rhombohedral Cl$_{6}$NbRb in R$\bar{3}$m, No. 166, selenium-for-chlorine substitution, on 1 of 24 sublattice sites; r²SCAN; total magnetization of the cell: 1.001 μB; largest local magnetic moment (spin contribution): 0.484 μB
monoclinic FeI$_{4}$Rb$_{2}$ in P2$_{1}$, No. 4, chlorine-for-iodine substitution (site 1 of 4), on 1 of 16 sublattice sites; r²SCAN; calculated width of the largest electronic gap close to E$_{F}$: 0.905 eV; calculated HOMO-LUMO energy gap ΔE$_{HL}$: 0.859 eV
Ca9Sn3O2 in P-3m1, In substituting for Sn (site 2 of 2), 1 in 6; r2SCAN+rVV10; total magnetization of the cell: 1 μB; largest local magnetic moment (spin contribution): 0.084 μB
tetragonal AgAl$_{2}$V(110) surface in P4/mmm, No. 123, thickness t = 3.9 Å; HSE12s; electronic density of states near the Fermi level (within about 0.2 eV): 0.167 states/eV per atom
D019 Ir$_{3}$Mo, lanthanum-for-molybdenum substitution, on 1 of 6 sublattice sites; vdW-DF-C09 (remark: doubtful: it includes the strain energy of another functional's geometry); substitution energy E$_{sub}$: 1.80 eV
rhombohedral Ge$_{2}$Sc$_{3}$ in R$\bar{3}$, No. 148; r²SCAN; electronic density of states near the Fermi level (within about 0.4 eV): 0.642 states/eV per atom
Cd2Zn3S2Te3 in R3m, neutral S vacancy (next to 1 Cd and 3 Zn), 30-atom cell; HSE; mean outward relaxation of the nearest neighbours around the defect: 0.199 angstrom; maximum host-atom displacement Δr$_{max}$: 0.923 angstrom
tetragonal Nb$_{2}$SnTi in P4$_{2}$/mmc, No. 131; LDA; electronic density of states near the Fermi level (within about 0.4 eV): 1.249 states/eV per atom
Mo2Co3RhCu2 in C222; SevenNet-l3i5 (machine-learned potential); polycrystalline shear modulus in the Voigt-Reuss-Hill approximation: 60.05 GPa; Hill Young's modulus E$_{H}$: 166.0 GPa; maximum zone-centre vibrational frequency of the computational cell: 247.3 cm^-1; MoRh$_{2}$Cu–MoCo$_{2}$Cu mixing energy (I4/mmm endmembers as reference): 15.35 meV/atom; Poisson's ratio (Voigt–Reuss–Hill average): 0.382; longitudinal wave speed c$_{L}$ in a polycrystal: 5.630 km s⁻¹
rhombohedral Ag$_{3}$Au$_{2}$ in R$\bar{3}$m, No. 166; GGA-PBEsol (remark: without LO-TO splitting); top zone-centre optical mode: 171 cm^-1
UAu2Al2 in Cmme, (110) surface, 4.3 Å film; GGA-PBEsol (remark: not the ground state); ⟨d$_{NN}$⟩: 2.656 angstrom; film thickness (nucleus to nucleus): 2.983 angstrom; minimum distance between any two atoms: 2.565 angstrom
orthorhombic AlAs$_{2}$B$_{2}$P in Imm2, No. 44, silicon-for-arsenic substitution, on 1 of 18 sublattice sites; GGA-PBEsol; substitution energy E$_{sub}$: 0.80 eV
triclinic BiSe$_{4}$Te in P$\bar{1}$, No. 2, germanium-for-bismuth substitution, on 1 of 6 sublattice sites; rVV10; substitution energy E$_{sub}$: 0.26 eV
orthorhombic CdSb$_{2}$Sr$_{2}$(110) surface in Cmc2$_{1}$, No. 36, thickness t = 9.1 Å; r2SCAN+SOC (remark: doubtful: it includes the strain energy of another functional's geometry); γ$_{surf}$: 0.76 J m-2
monoclinic Cu$_{2}$In$_{2}$S$_{3}$Te in C2, No. 5, cadmium-for-copper substitution, on 1 of 8 sublattice sites; r²SCAN; a: 12.86 angstrom; unit-cell edge length b: 5.763 angstrom; unit-cell parameter c: 5.747 angstrom; mean dopant-site bond length (CN = 4): 2.626 angstrom; relative change in volume per atom: 2.946 %
tetragonal AlSc$_{2}$Zn$_{2}$(100) surface in P4/mbm, No. 127, thickness t = 10.1 Å; AM05 (remark: doubtful); electronic density of states near the Fermi level (within about 0.2 eV): 0.875 states/eV per atom
tetragonal CrCu$_{2}$Se$_{4}$ in I$\bar{4}$2m, No. 121, 2D slab, 3-layer stack; r2SCAN+rVV10; cleavage energy E$_{cl}$: 0.40 J m-2
Nb5S2 in I4/mmm, (110) surface, 9.5 Å film; SCAN+rVV10; work function: 4.18 eV
trigonal HfPdSi in P31m, No. 157, neutral vacant silicon site (next to 3 Hf and 6 Pd), calculated in a cell of 27 atoms; r²SCAN; mean outward relaxation of the nearest neighbours around the defect: -0.061 angstrom; maximum host-atom displacement Δr$_{max}$: 0.254 angstrom
LiScI4 in C2/m, sheet, 1 layer; rVV10; cleavage energy E$_{cl}$: 0.27 J m-2
YScPt4Al2 in P-6m2, Sn substituting for Al, 1 in 8; HSE; substitution energy E$_{sub}$: 0.88 eV
hexagonal Br$_{3}$FrNi in P6$_{3}$/mmc, No. 194; HSE03; calculated width of the largest electronic gap close to E$_{F}$: 3.187 eV; calculated HOMO-LUMO energy gap ΔE$_{HL}$: 3.187 eV; largest local magnetic moment (spin contribution): 1.638 μB
monoclinic O$_{5}$SeSn in C2/c, No. 15; r²SCAN; polycrystalline shear modulus in the Voigt-Reuss-Hill approximation: 28.94 GPa; Hill Young's modulus E$_{H}$: 74.78 GPa; Poisson's ratio (Voigt–Reuss–Hill average): 0.292; longitudinal wave speed c$_{L}$ in a polycrystal: 4.637 km s⁻¹; transverse acoustic velocity v$_{T}$ in polycrystalline form: 2.513 km s⁻¹; Debye temperature derived from elastic moduli: 343.4 K
tetragonal AlPd$_{5}$Zn$_{4}$ in P4/mmm, No. 123; r2SCAN+SOC; electronic density of states near the Fermi level (within about 0.2 eV): 0.314 states/eV per atom
tetragonal OV(100) surface in P4/nmm, No. 129, thickness t = 4.2 Å; GGA-PBEsol; γ$_{surf}$: 1.35 J m-2
tetragonal AlNaSi in P4/nmm, No. 129, neutral vacant sodium site, calculated in a cell of 24 atoms; GGA-PBEsol (remark: doubtful); electronic density of states near the Fermi level (within about 0.4 eV): 0.175 states/eV per atom
AgBGeO4 in I-4, neutral Ge vacancy, 28-atom cell, from the pure elements; vdW-DF2 (remark: doubtful: it includes the strain energy of another functional's geometry); defect formation enthalpy ΔH$_{f}$: 6.19 eV
Ruddlesden-Popper Fe$_{2}$O$_{7}$Sr$_{3}$, hydrogen-for-oxygen substitution (site 1 of 3), on 1 of 28 sublattice sites; GGA-PBEsol (remark: doubtful); spin polarization ratio near the Fermi energy: -40.17 %
trigonal As$_{2}$Ti$_{6}$Zn in P31m, No. 157, neutral antisite titanium on the zinc sublattice, 54-atom cell, chemical potentials of the pure elements; r²SCAN; defect formation enthalpy ΔH$_{f}$: 1.22 eV
YRuSn3 in I4mm, (100) surface, 9.3 Å film; r2SCAN+SOC (remark: doubtful: the cells may differ in a second way, such as a distortion that only some of them made, so their differences needn't come from the stated change); electronic density of states near the Fermi level (within about 0.2 eV): 0.504 states/eV per atom
monoclinic Al$_{11}$Cu$_{6}$GaIr$_{6}$ in Cm, No. 8, far configuration; r²SCAN; electronic density of states near the Fermi level (within about 0.4 eV): 0.090 states/eV per atom
CrRu2Sn in R-3m, Al substituting for Sn, 1 in 8; r²SCAN; substitution energy E$_{sub}$: -0.97 eV